First-principles data

formula, symmetry, method, remark, theoretical band gap [eV], observed
MoTl2F5, C2/c, hybrid DFT (HSE06), -, 2.66, -
SrSeO4, I41/a, hybrid DFT (HSE06), -, 5.87, -
Sm2BaTe4, Pnma, r2SCAN+rVV10, 4f levels left out, 1.03, -
In8BiAs7, F-43m, HSE06 with spin-orbit coupling, -, 0.00, -
SrB2C2, I4/mcm, hybrid DFT (HSE06), -, 0.86, -
MgSiO3, Pbcn, hybrid DFT (HSE06), -, 6.63, "MgSiO3 (enstatite, Pbca): band gap 8.8 eV (300 K, normal-incidence specular reflectance)"
alpha-Mg3N2, -, hybrid DFT (HSE06), -, 2.75, band gap 2.8 eV (anti-bixbyite)
AcSb, Fm-3m, r2SCAN+rVV10, without spin-orbit coupling, 0.00, -